DFT results

orthorhombic AuMn2NiO4 (Pmmm) / LDA / density of states within about 0.2 eV of the Fermi level 0.506 states/eV per atom / spin polarisation near the Fermi level 18.84 % / largest spin moment on one atom 3.990 μB